compound; case; method; remark; core-level Ru 3d5/2 binding energy (from the Fermi level, calibrated to one measured line) [eV]; core-level Ru 3d5/2 binding-energy shift (relative to the substrate's own line) [eV]
adsorbate-free Ru(0001); "surface Ru atom (bonded to 9 Ru, and to O and C of the adsorbate; level with the adsorbate-free surface's top heavy atom) beside reacted W(CO)6 (split into C5O5W (on Ru) and CO (on Ru)), adsorption density 0.99 nm⁻²"; PBEsol ΔSCF on r2SCAN+rVV10 geometries; "its lab check passed, but had no case like this; other products may be lower"; 279.89; -0.11